Calculated properties

r2SCAN+rVV10 gives the ligand transfer F* + GeCl4 → Cl* + GeFCl3, which hands Cl to a top Hf atom (originally bonded to 5 F and 3 O) on fluorinated m-HfO<sub>2</sub>(-111), F areal density 18.3 × 10¹⁴ cm⁻² (1.31 nm² cell) (remark: this method missed its lab check on barriers; other bonds change too; the product has a lower form; the starting site has a lower form; the surface is metastable, as it has a lower form) a max_(i<j) (E<sub>j</sub> − E<sub>i</sub>) along the reaction path, including desorption of 1.85 eV. scalar-relativistic r2SCAN predicts that an isolated neutral Ag–Pb atom pair (lowest electronic state found) has an energy of the next electron configuration found above the lowest at 1.5 Å separation of 0.62 eV, an energy of the next electron configuration found above the lowest at 1.6 Å separation of 0.21 eV, an energy of the next electron configuration found above the lowest at 1.8 Å separation of 0.31 eV, an energy of the next electron configuration found above the lowest at 2 Å separation of 0.59 eV, an energy of the next electron configuration found above the lowest at 2.2 Å separation of 0.74 eV and an energy of the next electron configuration found above the lowest at 2.4 Å separation of 0.82 eV. ωB97M-V/C-PCM//B3LYP-D4 gives NH<sub>3</sub>-facilitated water attack on cluster-modeled SiGe (Ge(SiH<sub>3</sub>)(OH)<sub>2</sub>-SiH<sub>3</sub>) with Ge-Si bond rupture in an aqueous medium (3 further explicit waters, etchant at 1 mol/L, associative path) (remark: this method missed its lab check; in ωB97M-V/SMD it lies below a neighboring minimum, so is no barrier from that side) a first transition-state free energy with respect to infinitely separated reactants (germanium–oxygen bond formation and hydrogen transfer, 25 °C) of 49.4 kJ mol⁻¹. optB88-vdW//r2SCAN+rVV10 gives WF6 adsorbed on bare Co(0001) (0.84 nm² cell) (remark: not checked against measurements) a molecular adsorption energy (negative if bound) of -0.32 eV. r2SCAN+rVV10 gives an O atom (bonded to H and C, and to Ge of the surface) of intact adsorbed MeOH on bare Ge(100) p(2×2) surface with tilted dimers (coverage 0.78 per nm²) a bonded O–H distance of 0.97 Å, a bonded O–C distance of 1.45 Å, an oxygen–germanium bond distance to the surface of 2.13 Å and a height z (z = 0 at the top heavy atom of the adsorbate-free surface) of 1.3 Å. RPBE predicts that carbon at an interstitial site in AlOs (Pm-3m, #221) (remark: not checked against measurements) has a ΔE<sub>f</sub> relative to the most stable C site (Os-rich limit set by E<sub>f</sub> = 0 for a native defect) of 0.00 eV, a ΔE<sub>f</sub> relative to the most stable C site (Al-rich limit set by E<sub>f</sub> = 0 for a native defect) of 0.00 eV and a relative formation energy of C (most stable site = 0) at chemical potentials midway between the two limits of 0.00 eV. LDA gives C-doped t-HfO<sub>2</sub> (P42/nmc, 6.25% C on cation sites) (stress-free, one quasi-random Hf30C2O64 cell) (remark: the same calculation in r2SCAN+rVV10 missed its lab check; the tetragonal cell is distorted, and is tetragonal only on average) a relative energy with respect to the ferroelectric Pca2_1 phase of 24.5 meV per formula unit. r2SCAN+rVV10 with HSE06 band edges predicts that a germanium dopant on a sulfur site in 2H-tungsten disulfide has a trap level E<sub>t</sub> − E<sub>v</sub> (-1/-2) of 1.04 eV and a trap depth E<sub>c</sub> − E<sub>t</sub> (-1/-2) of 0.54 eV.